| Compound | Space group | System | Functional | Remark | Result | measured |
|---|---|---|---|---|---|---|
| CaAl2Te4 (calcium aluminum telluride) | Cccm | - | r²SCAN | - | static dielectric constant κ 14 | - |
| LaYTa2O8 | C2 | - | LAK | - | calculated bandgap 4.8 eV | - |
| Cl4Si | C2/c | P = 3 GPa | rev-vdW-DF2 | - | average volume per atom 23 Å³/atom | - |
| Y5LiS8 (yttrium lithium sulfide) | I-4 | - | r²SCAN | - | average volume per atom 21 Å³/atom | - |
| ZrTi2Se6 (zirconium titanium selenide) | P-3m1 | -3.6% uniaxial strain parallel to [1-100] | LDA | - | calculated bandgap 0.0 eV | - |
| In3AlP2Sb2 | Pm | - | BEEF-vdW | - | ΔH_f -0.2 eV/atom | - |
| RhS2Te | C2/m | under biaxial strain of +2.4% in the (001) plane | r²SCAN | - | unit cell dimension a 6.340 Å; length of lattice vector b 3.652 Å; lattice parameter c 7.859 Å; calculated density 5.572 g cm⁻³; average nearest-neighbor distance 2.462 Å; smallest first-neighbour distance of rhodium 2.398 Å | - |
| IrNiCu4 | P4/mmm | - | optPBE-vdW | - | average volume per atom 12 Å³/atom | - |
| C2GeTi3 MAX phase | - | - | HSE06 | doubtful: it includes the strain energy of another functional's geometry | ΔH_f -1.0 eV/atom | - |
| Au3KNa2PSb | R3m | under biaxial strain of +0.8% in the (0001) plane | HSE06 | - | calculated bandgap 0.8 eV | - |
| Cu2Ga2SeTe3 | C2 | under biaxial strain of -3.6% in the (001) plane | DD-r2SCANH | - | calculated lowest direct bandgap 1.279 eV | - |
| KSrI3 (potassium strontium iodide) | Cmcm | - | r²SCAN | - | orientationally averaged electronic relative permittivity ε_r,∞ 3.166; long-wavelength index of refraction (isotropic average) 1.779 | - |
| Sc2InY2N5 (scandium indium yttrium nitride) | I4mm | - | r²SCAN | - | direction-averaged hole mass m_h (harmonic mean) 0.410 m_e | - |
| ScPtNiCu intermetallic | Pmmm | - | r2SCAN+SOC | - | electronic density of states near the Fermi level (within about 0.2 eV) 0.216 states/eV per atom; average Fermi velocity 3.994 10⁵ m/s | - |
| MgZn2Se3 (magnesium zinc selenide) | Cmc2_1 | - | r2SCAN-L | - | m_e* 0.16 m_e | - |
| Cd4S6SeZn3 | R3m | - | TASK | - | calculated bandgap 2.2 eV | - |
| Ru2CuAl3 | P4/mmm | - | r²SCAN | - | average volume per atom 13 Å³/atom | - |
| Cu2HgSe3SnTe | Cm | under biaxial strain of -0.5% in the (010) plane | r²SCAN | - | distance from selenium to the furthest atom in its first coordination sphere 2.704 Å; relative change in the (010) interplanar spacing 0.453 % | - |
| Na2Cu2ZrTe4 (sodium copper zirconium telluride) | C2/m | - | PBEsol | - | softest optical mode frequency at q = 0 (negative if unstable) 28.44 cm⁻¹ | - |
| MgO2 | Pa-3 | - | r²SCAN | - | average volume per atom 9 Å³/atom | - |
| Pb5S4Te | R-3m | +1% biaxial strain in the (11-20) plane | HSE06 | - | unit cell dimension a 4.319 Å; lattice parameter c 53.14 Å; calculated density 7.561 g cm⁻³; average nearest-neighbor distance 3.017 Å; smallest first-neighbour distance of tellurium 3.216 Å; distance from tellurium to the furthest atom in its first coordination sphere 3.223 Å | - |
| Sc2Si (scandium silicide) | Cmcm | - | r2SCAN+SOC | - | electronic density of states near the Fermi level (within about 0.2 eV) 0.501 states/eV per atom | - |
| Cd2Hg3S2Te3 | R3m | - | PBEsol | - | average volume per atom 30 Å³/atom | - |
| TaRhNi4 intermetallic | F-43m | - | PBEsol | - | incompressibility 263 GPa | - |
| Rb2PdH2 (rubidium palladium hydride) | I4/mmm | - | PBEsol | - | ΔH_f -0.2 eV/atom | - |
| Br3Cl2Tl5 | C2/m | - | r²SCAN | doubtful | direction-averaged hole mass m_h (harmonic mean) 0.452 m_e | - |
| W3Ru intermetallic | Immm | - | optB88-vdW | - | electronic density of states near the Fermi level (within about 0.2 eV) 0.842 states/eV per atom; average Fermi velocity 4.246 10⁵ m/s | - |
| CaMgLaAg intermetallic | F-43m | - | PET-MAD-S 1.6 (machine-learned potential) | - | speed of sound (longitudinal, polycrystalline) 3.701 km s⁻¹; shear sound speed (polycrystalline) 2.031 km s⁻¹; Debye characteristic temperature from elastic data 220.9 K | - |
| ZrCo2Si2 (zirconium cobalt silicide) | I4/mmm | - | PET-OMat-S (machine-learned potential) | - | average volume per atom 14 Å³/atom | - |
| AgInSnTe2Se2 | P1 | - | HSE06 | - | mean nearest-neighbour (NN) distance of selenium for a coordination number of 3 2.629 Å | - |
| Ag2Br3IK6 | C2 | - | rev-vdW-DF2 | doubtful | direction-averaged hole mass m_h (harmonic mean) 1.793 m_e | - |
| WC-type NNb | P-6m2 | shear strain of +1.5% between the [11-20] and [1-100] directions | PBEsol | doubtful | electron-phonon resistivity at 300 K 30 μΩ cm | unstrained NNb (phase not stated): resistivity 78 μΩ cm |